Relaxed structures from a DFT study of the Σ27 (552)[1-10] symmetric tilt grain boundary in fcc Ir

They can include metastable forms and reference structures, such as a clean host or a free molecule. Learned potentials proposed many of the starting structures, and made any amorphous part.

The cleaved cell (Ir54), relaxed in r2SCAN:
54
Lattice="2.7188 0 0 0 19.9791 0 0 0 27.1274" pbc="T T F"
Ir 1.36 14.146 6.78
Ir 0.001 8.209 7.043
Ir 1.36 2.289 7.293
Ir 0.001 16.283 7.497
Ir 1.36 10.344 7.745
Ir 0.001 4.419 8.001
Ir 1.36 18.452 8.249
Ir 0.001 12.536 8.385
Ir 1.36 6.608 8.645
Ir 0.001 0.696 8.889
Ir 1.36 14.795 9.278
Ir 0.001 8.887 9.536
Ir 1.36 2.956 9.795
Ir 0.001 17.04 10.067
Ir 1.36 11.138 10.323
Ir 0.001 5.213 10.577
Ir 1.36 19.26 10.82
Ir 0.001 13.327 11.083
Ir 1.36 7.412 11.333
Ir 0.001 1.489 11.591
Ir 1.36 15.549 11.847
Ir 0.001 9.616 12.111
Ir 1.36 3.696 12.363
Ir 0.001 17.758 12.651
Ir 1.36 11.835 12.924
Ir 0.001 5.911 13.177
Ir 1.36 19.976 13.43
Ir 0.001 14.068 13.697
Ir 1.36 8.154 13.95
Ir 0.001 2.231 14.203
Ir 1.36 16.287 14.476
Ir 0.001 10.369 14.764
Ir 1.36 4.449 15.017
Ir 0.001 18.495 15.281
Ir 1.36 12.576 15.537
Ir 0.001 6.653 15.794
Ir 1.36 0.738 16.044
Ir 0.001 14.784 16.308
Ir 1.36 8.852 16.55
Ir 0.001 2.927 16.805
Ir 1.36 17.004 17.06
Ir 0.001 11.109 17.332
Ir 1.36 5.179 17.591
Ir 0.001 19.25 17.849
Ir 1.36 13.369 18.238
Ir 0.001 7.457 18.483
Ir 1.36 1.529 18.743
Ir 0.001 15.592 18.878
Ir 1.36 9.647 19.127
Ir 0.001 3.721 19.382
Ir 1.36 17.761 19.63
Ir 0.001 11.776 19.835
Ir 1.36 5.856 20.084
Ir 0.001 19.898 20.347
